Simulation summary

NaMoF₆ (space group #225)
functional: SOGGA
theoretical bandgap: 0.00 eV

YMnC₂ (space group #194)
functional: HSE06 hybrid DFT
theoretical bandgap: 0.00 eV

Hf₅Bi₄(001) surface (space group #87), 5.7 Å thick film
functional: HSE06 hybrid DFT
theoretical bandgap: 0.00 eV

Ca₈Mg₂Rh(001) surface (space group #12), 20.1 Å thick film
functional: DFT-LDA
theoretical bandgap: 0.00 eV

Lu₂AlGaC₂ (space group #6)
functional: r²SCAN+SOC
theoretical bandgap: 0.00 eV

ordered Sc₀.₅In₀.₅N(010) surface (space group #26), 18.3 Å thick film
functional: HISS
theoretical bandgap: 2.71 eV

ZnCdMnNbO₆ (space group #1)
functional: HSE06 hybrid DFT
theoretical bandgap: 2.68 eV

Zr₃C₂O(010) surface (space group #12), 14.7 Å thick film
functional: HISS
theoretical bandgap: 0.00 eV

Ca₂Ir₂InSn₃(010) surface (space group #8), 10.8 Å thick film
functional: HSE12s
theoretical bandgap: 0.00 eV

GdRuSi (space group P4/nmm)
functional: PBEsol+DMFT
remark: 4f levels left out
theoretical bandgap: 0.00 eV

Ti₄Mo₃, (101̄1) thin film, t_film ≈ 11 Å, surface ∥ parent {433}_cubic
functional: HSE06 hybrid DFT
theoretical bandgap: 0.00 eV

Nb₂V₂S₅Te₃ (space group #6)
functional: r2SCAN meta-GGA
theoretical bandgap: 0.00 eV

In2Al3GaP3As3 (space group P1)
functional: PBE0
theoretical bandgap: 2.32 eV

Cs₃Cl₂Br(112̄0) surface (space group #164), 12.4 Å thick film
functional: HISS
theoretical bandgap: 5.41 eV

MgCN₂(110) surface (space group #122), 9.5 Å thick film
functional: r2SCAN meta-GGA
remark: doubtful: the cells may differ in a second way, such as a distortion that only some of them made, so their differences needn't come from the stated change
theoretical bandgap: 4.53 eV

Zr₃RhNi₂Ga₃(101̄0) surface (space group #189), 12.0 Å thick film
functional: r2SCAN meta-GGA
theoretical bandgap: 0.00 eV